{"compound": "freestanding (111)-oriented nonpolar Pbcn HfO2 thin film with a thickness of 5 cation layers", "system": "clean surfaces, biaxial strain ε = -1.5%, indices of the 4.9 × 5.7 × 5.2 Å bulk cell", "method": "r2SCAN+rVV10", "remark": "not checked against measurements; it may have no barrier to the lower form; only metastable; the k-mesh can miss a band edge", "EA (bulk band edge, higher-vacuum-level surface) [eV]": 2.26, "electron affinity measured from the bulk EC to the lower of the two surface vacuum levels [eV]": 2.12}
{"compound": "amorphous In-Ga-Zn-O (In:Ga:Zn = 1:1:2)", "system": "O atom (bonded to 1 Ga and 3 Zn at 1.88 to 2.13 Å), pristine structure from quench run 8", "method": "HSE06 on r2SCAN geometries", "remark": "such values missed their lab check; a learned potential made the glass", "C_Q(¹⁷O) [MHz]": -2.18}
{"compound": "the reactant complex of the gas-phase protolysis RhCl3 + HBr → RhBrCl2 + HCl", "system": "singlet", "method": "ωB97X-D3(BJ)", "H–Cl distance (bond formed in the reaction) [Å]": 2.61, "H-Cl Mayer bond order (bond formed by the reaction)": 0.03}
{"compound": "(CH3)2NNH2(ads) → CH3N(CH2)NH2(ads) + H(ads) on Ru(0001) at a F precoverage of 11.8 nm⁻²", "system": "simulation cell of 1.02 nm² in the surface plane", "method": "harmonic transition-state theory on optB88-vdW//rev-vdW-DF2", "remark": "the same calculation in rev-vdW-DF2 missed its lab check on clean surfaces' barriers; the barrier may be too high, as the path starts above the reactants' lowest state; any barrier to entering the layer is left out; may be too fast, as any rise to the separated fragments isn't counted", "base-10 logarithm of the reaction probability per incident gas molecule at 300 °C, if not blocked by the layer": 0.0}
{"compound": "S diffusion along the fcc Ir Σ3[1-10](112) STGB", "method": "r2SCAN", "remark": "this method missed its lab check", "solute segregation energy from the preferred site in bulk iridium (negative for binding) [eV]": -1.16}
{"compound": "Ge on Si's site with added H near the interface of nitrided SiO2 on the polar faces of 4H-SiC", "system": "3.2 Å into the 4H-SiC from interface 1, the Si face, (0001), of 4H-SiC against nitrided SiO2", "method": "HSE06", "remark": "one site in one model; this method missed its lab check", "isotropic Ge-73 hyperfine coupling constant of the atom with the largest spin density, charge state 0 [MHz]": -203.4}
{"compound": "bare Al(111)", "system": "ordered monolayer of the thiol C8H18S (R-SH → RS* + ½ H2, R = octyl)", "method": "rev-vdW-DF2", "remark": "this kind of calculation missed its lab check", "grafting density σ with minimum energy per molecule (σ = 3.63, 4.15 or 4.84) [molecules/nm²]": 3.63}
{"compound": "AlAs", "space_group": "F-43m, No. 216", "system": "aluminum recoil atom, one 9.95 eV recoil event along [0.34 0.92 -1] in a 144-atom cell at 0 K, 4-fold coordinated by As, launched 49° from the vector to a bonded neighbour, initial line of flight passing 1.0 Å from the Al atom 3.9 Å ahead", "method": "r2SCAN molecular dynamics", "number of surviving Al vacancies": 1, "number of surviving As vacancies": 0.00, "number of displaced atoms remaining (interstitial, off-site or antisite)": 1, "like-atom replacement count": 0.00, "final distance of the primary recoil atom from its original lattice site [Å]": 4.8}
{"compound": "gaseous TiCl2(OtBu)", "system": "name: (tert-butoxo)dichlorotitanium", "method": "binary-encounter-Bethe (BEB) theory on G0W0 levels//ωB97X-D3(BJ)", "remark": "not checked against measurements", "rate coefficient for ionization by electron impact (Maxwell–Boltzmann distribution, k_BT_e = 2 eV) [m³/s]": 4.2e-16, "rate coefficient for ionization by electron impact (Maxwell–Boltzmann distribution, k_BT_e = 3 eV) [m³/s]": 4e-15, "rate coefficient for ionization by electron impact (Maxwell–Boltzmann distribution, k_BT_e = 5 eV) [m³/s]": 2.9e-14, "rate coefficient for ionization by electron impact (Maxwell–Boltzmann distribution, k_BT_e = 10 eV) [m³/s]": 1.6e-13}
{"compound": "GaN", "space_group": "P6_3mc, No. 186", "system": "calcium on the gallium sublattice at a threading screw dislocation with b = [0001], [0001] Burgers vector, [0001] line, energetically preferred core among those found, defect–defect distance along the line 10.4 Å", "method": "r2SCAN", "remark": "this method missed its lab check in Si", "defect–dislocation binding energy at midgap EF, q = 0 at the core and q = -1 in the bulk, positive for attraction [eV]": 1.88, "defect–dislocation interaction energy at defect charge q = +1, with attraction counted as positive [eV]": 4.06, "defect–dislocation interaction energy at defect charge q = 0, with attraction counted as positive [eV]": 2.93, "defect–dislocation interaction energy at defect charge q = -1, with attraction counted as positive [eV]": 1.74}
{"compound": "hydroxylated (0001) surface of wurtzite ZnO with 5.6 bridging OH groups per nm²", "system": "Sn atom (in C5H14NOSn; bonded to O, C and N, and to 2 O of the surface) of the adsorbed product of the step O-Sn(iPr)(NMe2)2* + H2O → O-Sn(iPr)(NMe2)(OH)* + HNMe2 (earlier: Sn(iPr)(NMe2)3 binds at O-H and loses NMe2 as HNMe2), surface concentration Γ = 0.92 nm⁻²", "method": "PBEsol ΔSCF on r2SCAN+rVV10 geometries", "remark": "its lab check passed, but had no case like this; the slab has an unscreened polarization field; the slab's own field lowers the top's lines by roughly 0.2 eV against the substrate's; its calibration, in a metal, may not carry over; the product may have lower forms", "EB(Sn 3d5/2) (adsorbate-free surface E_vac = 0, calibrated to one experimental line) [eV]": 489.13}
{"compound": "Si-rich hydrogenated amorphous silicon nitride (a-SiN:H, 13 at.% H, Si52N56H16 supercell)", "system": "one H2 molecule, most favorable site in one cell, center to nearest glass atom 2.73 Å before insertion, shortest contact after insertion 2.65 Å for H–H", "method": "r2SCAN on r2SCAN+rVV10 geometries", "remark": "not checked against measurements; the glass is a bond-switching model", "E_sol (vs. free gas, < 0 if bound) [eV]": -0.04}
{"compound": "Mo(110) (clean)", "system": "band of the in-plane vibration of H bonded to three Mo (the lower in wavenumber of 2 such; one mode per cell) at the reacting site before the step Br* + H* → HBr (earlier: HBr dissociates at a bond to H), lateral cell size 1.1 nm²", "method": "PBEsol", "remark": "not checked against measurements", "IIR per cell (E ⊥ surface) [km/mol]": 0.1}
{"compound": "reaction of MoCl4 with HBr to form MoBrCl3 and HCl in the gas phase", "method": "transition-state theory with Eckart tunneling on CCSD(T)//ωB97X-D3(BJ)", "remark": "the same calculation in ωB97M-V missed its lab check on rates; its basis overbinds saddles with such heavy atoms, so the barrier is probably too low", "decadic logarithm of the reaction rate constant in cm³ per molecule per second at 100 °C in the high-pressure limit": -19.8, "decadic logarithm of the reaction rate constant in cm³ per molecule per second at 200 °C in the high-pressure limit": -18.3, "decadic logarithm of the reaction rate constant in cm³ per molecule per second at 300 °C in the high-pressure limit": -17.2, "decadic logarithm of the reaction rate constant in cm³ per molecule per second at 400 °C in the high-pressure limit": -16.4}
{"compound": "S2W", "system": "tungsten recoil atom, 2H stacking, 6 S nearest neighbours, 0 K, 150-atom cell with r2SCAN+rVV10 lattice parameters, initial velocity roughly 3° from [10-10], at 65° to a bond, line of flight passing 1.4 Å from the W atom 2.8 Å ahead", "method": "r2SCAN molecular dynamics", "remark": "not checked against measurements; the damage lies in a narrow window, as a stronger kick left none", "displacement threshold energy Ed for creating a stable defect of any kind [eV]": 34.2}
{"compound": "cubic Y2O3", "space_group": "Ia-3", "system": "F on O's site next to interstitial H, charge -1, spin 1/2, about C1 symmetry, nucleus: Y with 6 O at 2.24 to 2.38 Å, 3.66 Å from the atom with the most spin", "method": "HSE06", "remark": "hardly checked against measurements for such a metal; the orbital term is left out, and may be large; the isotropic part lacks core polarization", "⁸⁹Y isotropic hyperfine coupling constant [MHz]": -23.8, "A_dip(⁸⁹Y) (A∥ = A_iso + 2A_dip) [MHz]": -3.09}
{"compound": "beta-Ga2O3", "space_group": "C2/m, No. 12", "system": "point defect Re_Ga, on Ga bonded to 4 O at 1.84 Å on average, magnetization 0 μB per cell at charge +4 and 1 μB per cell at charge +3, not the lowest-energy form at charge +3", "method": "HISS", "remark": "one vibration describes it poorly; the host also self-traps holes; such barriers missed their lab check, and real ones can be far lower", "classical barrier to hole trapping by the defect in charge state +3, from configuration-coordinate curves [eV]": 0.00, "non-radiative hole-capture barrier by Marcus theory, starting from charge state +3 [eV]": 0.00}
{"compound": "diamond cubic Si", "space_group": "Fd-3m", "system": "Zn on Si's site next to interstitial Ni, charge -1, spin 1/2, about Cs symmetry, nucleus: Ni with 5 Si at 2.30 to 2.34 Å and 1 Zn at 2.38 Å, part of the defect and with the most spin", "method": "r2SCAN on HSE06 geometries", "remark": "transition-metal guests' couplings missed their lab check; the orbital term is left out, and may be large", "b(⁶¹Ni) (A∥ = a_iso + 2b) [MHz]": 21.9}
{"compound": "α-Al2O3(0001) (hydroxylated, bridging OH: 15.3 nm⁻²)", "system": "band of the rock of CH3 bonded to N (mixed with the antisymmetric deformation of CH3 bonded to N; the highest in wavenumber of 3 such; one mode per cell) at the reacting site before the step O-H* + O-SiMe2(NMe2)* → (O)2SiMe2* + HNMe2 (earlier: SiMe2(NMe2)2 binds at O-H and loses NMe2 as HNMe2), lateral cell size 1.4 nm²", "method": "rev-vdW-DF2", "remark": "such values missed their lab check in r2SCAN+rVV10", "harmonic wavenumber [cm^-1]": 1253}
{"compound": "zinc-blende SiC (3C, F-43m) with 6.25% In substitution on the C sublattice (3.0×10²¹ dopants/cm³)", "system": "neutral dopants on a regular lattice, r2SCAN cell of the dopant-free crystal, SOC off", "method": "r2SCAN", "remark": "not checked against measurements; the valence band edge is ill-defined", "calculated mean energy of the 2nd-lowest spin-minority impurity band within the band gap above the VB edge [eV]": 1.54, "calculated E_bottom of the second-lowest minority-spin in-gap impurity band measured from the VBM [eV]": 1.11, "calculated E_top of the second-lowest minority-spin gap impurity band, referenced to EV [eV]": 1.97, "filling of the second-lowest minority-spin impurity band in the gap [%]": 67, "localisation on In of the second-lowest minority-spin in-gap impurity band [%]": 31, "contribution of the neighbors of In to the second-lowest minority-spin impurity band in the gap [%]": 24}
{"compound": "interstitial H near the interface of pseudomorphic Si on Si0.75Ge0.25(001)", "system": "4.1 Å on the Si side of interface 1, coordinated by 2 Si at charge +1 and by 1 Si at charge -1", "method": "HISS", "remark": "one site in one model; a metastable level in HSE06; the same calculation in HSE06 missed its lab check", "+1/0 CTL relative to the Si0.75Ge0.25 VBM [eV]": 0.93, "0/-1 CTL relative to the Si0.75Ge0.25 VBM [eV]": 0.74}
{"compound": "amorphous In-Ga oxide (In:Ga = 1:2)", "system": "O atom (bonded to 2 In and 2 Ga; 2.80 Å from the defect) at an O vacancy holding one H (charge +1; as H on metal; the missing O was bonded to 2 In and 1 Ga; nearest metals Ga at 1.7 Å, In at 2.1 Å, In at 2.3 Å, Ga at 3.4 Å and Ga at 3.5 Å)", "method": "LAK on r2SCAN geometries", "remark": "such values missed their lab check; a learned potential made the glass", "C_Q(¹⁷O) [MHz]": 4.41}
{"compound": "4H-CSi", "space_group": "P6_3mc, No. 186", "system": "point defect Cr_C, 4H polytype, quasi-cubic C site, neutral charge state with 2 unpaired electrons, Cr relaxed off-site into an interstitial–vacancy-like pair, defect concentration 1 × 10²⁰ cm⁻³", "method": "HSE06 (partly with r2SCAN force constants) + T-matrix and Boltzmann transport", "remark": "the same calculation in r2SCAN missed its lab check; leaves out scattering by the defect's spin or reorientation; from a small supercell, whose images affect the defect strongly", "average defect scattering rate of 2 THz phonons from mass contrast alone [ns⁻¹]": 0.16, "average defect scattering rate of 3 THz phonons from mass contrast alone [ns⁻¹]": 0.93, "average defect scattering rate of 4 THz phonons from mass contrast alone [ns⁻¹]": 3.7, "average defect scattering rate of 6 THz phonons from mass contrast alone [ns⁻¹]": 44, "average defect scattering rate of 8 THz phonons from mass contrast alone [ns⁻¹]": 110, "average defect scattering rate of 12 THz phonons from mass contrast alone [ns⁻¹]": 45}
{"compound": "amorphous In-Ga oxide (In:Ga = 3:1)", "system": "O atom (bonded to 3 In and 1 Ga; 3.71 Å from the defect) at interstitial H (charge +1; as a hydroxyl; nearest metals In at 2.6 Å, Ga at 2.6 Å, Ga at 2.7 Å, In at 2.9 Å and In at 2.9 Å)", "method": "r2SCAN", "remark": "such values missed their lab check; a learned potential made the glass", "C_Q(¹⁷O) [MHz]": -2.79, "electric-field-gradient (EFG) asymmetry η": 0.33}
{"compound": "amorphous Ga-Zn oxide (Ga:Zn = 5:1)", "system": "Zn atom (bonded to 5 O; 3.85 Å from the defect) at an O vacancy (charge +2; the missing O was bonded to 3 Ga; nearest metals Ga at 1.9 Å, Ga at 2.8 Å, Ga at 2.9 Å, Ga at 3.1 Å and Ga at 3.6 Å)", "method": "LAK on r2SCAN geometries", "remark": "such values missed their lab check; a learned potential made the glass; includes a lasting rearrangement of the glass", "zinc-67 quadrupolar coupling C_Q [MHz]": 22.5}
{"compound": "CW", "space_group": "P-6m2, No. 187", "system": "freestanding (0001) thin film (t = 1.28 nm), 9-atomic-layer slab, W termination on both surfaces, ordered F overlayer adsorbed on the upper one at a coverage of 6.8 atoms/nm²", "method": "PBEsol + non-self-consistent spin-orbit coupling on rescaled r2SCAN geometries", "electronic density of states D(EF) per atom of the conducting material [states/(eV atom)]": 0.248}
{"compound": "initially bare rutile SnO2(110), after replacing 1.6 O per nm² by S", "system": "lateral cell area of 1.29 nm²", "method": "RPBE//r2SCAN+rVV10", "remark": "sensitive to the slab's thickness", "shift of the vacuum level from the unmodified surface, relative to the potential deep in the slab [eV]": 0.08}
{"compound": "interstitial O near the orthorhombic Hf0.5Zr0.5O2(100)/amorphous SiO2 interface", "system": "on the amorphous SiO2 side of interface 2 at 0.8 Å, 1 O + 1 Si neighbours in the +2 state and 1 Hf + 2 Si in the -2 state", "method": "HSE06", "remark": "one site in one model; not converged with the cell's size; this method missed its lab check", "effective correlation energy U (negative for negative-U behavior), charge state -1 [eV]": -1.13}
{"compound": "HF-induced Si–C bond scission in Si(OH)3–CH3 (low-k OSG cluster model) in water", "system": "2 further explicit waters, etchant at 1 mol/L, a second alternative to the lowest path found, dissociative path", "method": "PBE0-D3(BJ)/SMD//B3LYP-D4", "remark": "this method missed its lab check; rough, as a constrained structure stands in for a saddle", "Δ‡G at 25 °C (greatest increase from the reactants or any preceding local minimum) [kJ/mol]": 177.4}
{"compound": "Ir in place of one W atom 3.1 Å below the Si-terminated tetragonal WSi2(112) surface", "method": "RPBE on rescaled rev-vdW-DF2 geometries", "remark": "the same calculation in rev-vdW-DF2 missed its lab check on pure metals", "energy to replace one tungsten atom with iridium using the elemental solids as reservoirs [eV]": -0.20, "segregation energy relative to the equivalent site 5.1 Å below the surface (negative if this site is favored) [eV]": -0.27}
{"compound": "GaF3(01-12) with one added GaF3 unit", "system": "reaction Ga* + 3 F* + 3 CH3OH(g) → Ga(OCH3)3(g) + 3 HF(g) at the added Ga atom (originally bonded to 6 F), lateral cell area of 2.01 nm²", "method": "HSE06-D3(BJ)//r2SCAN+rVV10", "remark": "r2SCAN+rVV10 missed its lab check on which materials etch", "overall energy of reaction per atom etched [eV]": 3.26}
{"compound": "reaction of SiClI3 with HI to form SiI4 and HCl in the gas phase", "method": "ωB97X-D3(BJ)", "newly formed Si–I bond distance in product 1 [Å]": 2.40, "Mayer bond order of the new Si-I bond in the first product": 1.23, "q_Si (Hirshfeld, product 1) [e]": 0.15, "new H–Cl bond length in the second product [Å]": 1.28, "Mayer bond index for the H-Cl bond formed in the second product": 0.99}